cubic V [Im-3m, cubic]
functional: phonons alone in PBEsol, at 300 K
300 K mean free path of conduction electrons: 1.7 nm

rhombohedral Zr3N [R-3c, rhombohedral]
functional: phonons alone in r2SCAN, at 300 K
300 K mean free path of conduction electrons: 2.6 nm
electron-phonon resistivity ρ_e-ph at room temperature: 65.48 μΩ cm

tetragonal MgZr4N5 [I4/m, tetragonal]
functional: phonons alone in PBEsol, at 300 K
300 K mean free path of conduction electrons: 8.3 nm

tetragonal Zr2N [P42/mnm, tetragonal]
functional: phonons alone in PBEsol, at 300 K
300 K mean free path of conduction electrons: 7.2 nm

orthorhombic Ba2CuGeSi2 [Fmmm, orthorhombic]
functional: phonons alone in PBEsol, at 300 K
300 K mean free path of conduction electrons: 4.8 nm

tetragonal LaSc4Pd5 [P4/mmm, tetragonal]
functional: phonons alone in PBEsol, at 300 K
300 K mean free path of conduction electrons: 6.8 nm

tetragonal W3Si4 [I4/mmm, tetragonal]
functional: phonons alone in PBEsol, at 300 K
300 K mean free path of conduction electrons: 20.2 nm

hexagonal Nb5N6 [P63/mcm, hexagonal]
functional: phonons alone in PBEsol, at 300 K
300 K mean free path of conduction electrons: 1.9 nm

cubic NdMg3 [Fm-3m, cubic]
functional: phonons alone in PBEsol, at 300 K
300 K mean free path of conduction electrons: 8.1 nm

orthorhombic Y2Rh3Sn5 [Cmc21, orthorhombic]
functional: phonons alone in PBEsol, at 300 K
300 K mean free path of conduction electrons: 5.7 nm

rhombohedral TaSe [R-3m, rhombohedral]
functional: phonons alone in PBEsol, at 300 K
300 K mean free path of conduction electrons: 5.0 nm

tetragonal Sc2O [I41/amd, tetragonal]
functional: phonons alone in r2SCAN, at 300 K
300 K mean free path of conduction electrons: 5.2 nm
electron-phonon resistivity ρ_e-ph at room temperature: 52.86 μΩ cm

CsCl-type PdIn
functional: phonons alone in PBEsol, at 300 K
300 K mean free path of conduction electrons: 8.2 nm

monoclinic Y3Ag4Sn4 [C2/m, monoclinic]
functional: phonons alone in r2SCAN, at 300 K
300 K mean free path of conduction electrons: 14.6 nm

BaAg4Al6 [P-6m2]
functional: phonons alone in r2SCAN, at 300 K
300 K mean free path of conduction electrons: 11.5 nm
phonon-limited electrical resistivity at room temperature (r2SCAN, including any spin-orbit correction): 19.66 μΩ cm

BaZr4Te8 [R-3m]
functional: phonons alone in PBEsol, at 300 K
300 K mean free path of conduction electrons: 3.1 nm

orthorhombic La3HgO [Imma, orthorhombic]
functional: the Boltzmann equation for a metal (on r2SCAN's electron-phonon coupling, with PBEsol's spin-orbit correction)
300 K mean free path of conduction electrons: 4.2 nm
electron-phonon resistivity ρ_e-ph at room temperature: 68.51 μΩ cm
r2SCAN resistivity of a square wire of width 8 nm at room temperature, including any spin-orbit correction: 92.1 μΩ cm
electron Drude lifetime τ_D at room temperature from r2SCAN, with spin–orbit correction if any: 9.8 fs
maximum-to-minimum directional resistivity ratio from r2SCAN with any spin-orbit coupling correction: 1.12
lowest principal value of ρ_e-ph at room temperature from r2SCAN with any correction for spin-orbit interaction: 65.27 μΩ cm

hexagonal ScNi2Ge [P63/mmc, hexagonal]
functional: phonons alone in PBEsol, at 300 K
300 K mean free path of conduction electrons: 8.0 nm

cubic ScZrOs2 [Fm-3m, cubic]
functional: phonons alone in PBEsol, at 300 K
300 K mean free path of conduction electrons: 22.3 nm

monoclinic Hf2ZrC2 [C2/m, monoclinic]
functional: phonons alone in PBEsol, at 300 K
300 K mean free path of conduction electrons: 9.8 nm

Pd5BiSe2 [I4/mmm]
functional: phonons alone in PBEsol, at 300 K
300 K mean free path of conduction electrons: 3.7 nm

rhombohedral RhPd [R-3m, rhombohedral]
functional: phonons alone in PBEsol, at 300 K
300 K mean free path of conduction electrons: 5.3 nm

rhombohedral SnAsTe3 [R3m, rhombohedral]
functional: phonons alone in PBEsol, at 300 K
300 K mean free path of conduction electrons: 4.3 nm

cubic AuZnGa [F-43m, cubic]
functional: the Boltzmann equation for a metal (on r2SCAN's electron-phonon coupling, with PBEsol's spin-orbit correction)
300 K mean free path of conduction electrons: 9.3 nm
phonon-limited electrical resistivity at room temperature (r2SCAN, including any spin-orbit correction): 9.67 μΩ cm
r2SCAN resistivity of a square wire of width 8 nm at room temperature, including any spin-orbit correction: 20.0 μΩ cm
electron Drude lifetime τ_D at room temperature from r2SCAN, with spin–orbit correction if any: 6.9 fs
maximum-to-minimum directional resistivity ratio from r2SCAN with any spin-orbit coupling correction: 1.00
lowest principal value of ρ_e-ph at room temperature from r2SCAN with any correction for spin-orbit interaction: 9.67 μΩ cm

NbRhP [Pnma]
functional: phonons alone in PBEsol, at 300 K
300 K mean free path of conduction electrons: 1.3 nm

tetragonal La4ThSb5 [I4/m, tetragonal]
functional: the Boltzmann equation for a metal (on r2SCAN's electron-phonon coupling, with PBEsol's spin-orbit correction)
300 K mean free path of conduction electrons: 13.8 nm
electron-phonon resistivity ρ_e-ph at room temperature: 29.39 μΩ cm
r2SCAN resistivity of a square wire of width 8 nm at room temperature, including any spin-orbit correction: 57.1 μΩ cm
electron Drude lifetime τ_D at room temperature from r2SCAN, with spin–orbit correction if any: 22.8 fs
maximum-to-minimum directional resistivity ratio from r2SCAN with any spin-orbit coupling correction: 1.02
lowest principal value of ρ_e-ph at room temperature from r2SCAN with any correction for spin-orbit interaction: 28.93 μΩ cm

hexagonal Nb3GaC2 [P63/mmc, hexagonal]
functional: phonons alone in r2SCAN, at 300 K
300 K mean free path of conduction electrons: 5.0 nm
electron-phonon resistivity ρ_e-ph at room temperature: 63.87 μΩ cm

rhombohedral VMo2C2 [R-3m, rhombohedral]
functional: phonons alone in PBEsol, at 300 K
300 K mean free path of conduction electrons: 4.0 nm

tetragonal CaPt4Si2 [P42/mnm, tetragonal]
functional: phonons alone in PBEsol, at 300 K
300 K mean free path of conduction electrons: 6.3 nm

orthorhombic Sc3PS2 [Immm, orthorhombic]
functional: phonons alone in r2SCAN, at 300 K
300 K mean free path of conduction electrons: 6.94 nm
phonon-limited electrical resistivity at room temperature (r2SCAN, including any spin-orbit correction): 18.79 μΩ cm

hexagonal LiCaPb [P-6m2, hexagonal]
functional: the Boltzmann equation for a metal (on r2SCAN's electron-phonon coupling, with PBEsol's spin-orbit correction)
300 K mean free path of conduction electrons: 5.59 nm
phonon-limited electrical resistivity at room temperature (r2SCAN, including any spin-orbit correction): 77.83 μΩ cm
r2SCAN resistivity of a square wire of width 8 nm at room temperature, including any spin-orbit correction: 122.0 μΩ cm
electron Drude lifetime τ_D at room temperature from r2SCAN, with spin–orbit correction if any: 13.6 fs
maximum-to-minimum directional resistivity ratio from r2SCAN with any spin-orbit coupling correction: 1.51
lowest principal value of ρ_e-ph at room temperature from r2SCAN with any correction for spin-orbit interaction: 69.03 μΩ cm

TiP-type ZrAs
functional: phonons alone in PBEsol, at 300 K
300 K mean free path of conduction electrons: 9.7 nm